First-principles data

GGA-PBEsol predicts that BaSn2Te4Tl2 [C2/m] has a Debye temperature derived from elastic moduli of 142.5 K. BEEF-vdW gives ZnAlAsSe [R3m] a Debye temperature derived from elastic moduli of 320.0 K. GGA-PBEsol predicts that B4MoNbTi2 [Amm2] has a Debye temperature derived from elastic moduli of 851.3 K. PET-OMat-S (machine-learned potential) gives HfRh2Ta [P-1] a Debye temperature derived from elastic moduli of 257.2 K. GGA-PBEsol predicts that Mo2Cu3Ag3 [Amm2] has a Debye temperature derived from elastic moduli of 294.8 K. GGA-PBEsol predicts that Y2PTe [R-3m] has a Debye temperature derived from elastic moduli of 336.6 K. rev-vdW-DF2 gives BCsN2Na2 [I4/mmm] a Debye temperature derived from elastic moduli of 321.9 K. GGA-PBEsol predicts that Hf2NiS4 [Cm] has a Debye temperature derived from elastic moduli of 320.9 K. PET-MAD-S 1.6 (machine-learned potential) gives Y4AsBi3 [Cmmm] a Debye temperature derived from elastic moduli of 225.9 K. HSE06 hybrid DFT gives ordered PbZr0.5Hf0.5O3 [R3m] a Debye temperature derived from elastic moduli of 366.2 K. HSE06 hybrid DFT gives AgSSb [Pmn2_1] a Debye temperature derived from elastic moduli of 165.5 K. PET-MAD-S 1.6 (machine-learned potential) gives BGa3P3Sb [Amm2] a Debye temperature derived from elastic moduli of 428.4 K. GGA-PBEsol gives Au2GaY2 [Cmmm] a Debye temperature derived from elastic moduli of 212.4 K. GGA-PBEsol predicts that Ti4LiCu [Cmmm] has a Debye temperature derived from elastic moduli of 397.3 K. MACE-MPA-0+D3(BJ) (machine-learned potential) predicts that CdCsO4RbZn2 [Cm] has a Debye temperature derived from elastic moduli of 190.3 K. GGA-PBEsol gives Li4N2Sr [I4_1/amd] a Debye temperature derived from elastic moduli of 482.4 K. r2SCAN meta-GGA predicts that SeSr3Te2 [P-3m1] has a Debye temperature derived from elastic moduli of 230.1 K. GGA-PBEsol gives MgS2TeZn2 [P3m1] a Debye temperature derived from elastic moduli of 282.1 K. GGA-PBEsol predicts that Ba2KO5Sb [Immm] has a Debye temperature derived from elastic moduli of 293.5 K. r2SCAN meta-GGA predicts that Cr2Sn [I4/mmm] has a Debye temperature derived from elastic moduli of 448.9 K. GGA-PBEsol predicts that Ca2Rh3Co2B4 [Fmmm] has a Debye temperature derived from elastic moduli of 545.5 K. MACE-MPA-0 (machine-learned potential) predicts that B3GaInP5 [Cm] has a Debye temperature derived from elastic moduli of 446.2 K. GGA-PBEsol predicts that gallium arsenate [C222_1] has a Debye temperature derived from elastic moduli of 292.9 K. PET-OMAD-S (machine-learned potential) gives ordered Hf0.75Zr0.25H2 [I4/mmm] a Debye temperature derived from elastic moduli of 274.6 K. GGA-PBEsol gives In2LaPdSi [Imm2] a Debye temperature derived from elastic moduli of 267.8 K. GGA-PBEsol gives AlTaTiW [P4mm] a Debye temperature derived from elastic moduli of 351.0 K. DFT-LDA gives CuGa3P2Se2 [P-4m2] a Debye temperature derived from elastic moduli of 347.5 K. GGA-PBEsol gives In2N3Sc [P-3m1] a Debye temperature derived from elastic moduli of 561.5 K. PET-MAD-S 1.6+D3(BJ) (machine-learned potential) gives ordered GaP0.5As0.25Sb0.25 [Pmm2] a Debye temperature derived from elastic moduli of 339.1 K. PET-MAD-S 1.6 (machine-learned potential) predicts that CsK3H3Br [Pmmm] has a Debye temperature derived from elastic moduli of 183.1 K. GGA-PBEsol gives Ag4LaZn [Cmmm] a Debye temperature derived from elastic moduli of 232.3 K. GGA-PBEsol predicts that ordered Mg0.2Hg0.2Zn0.6S [R3m] has a Debye temperature derived from elastic moduli of 282.4 K.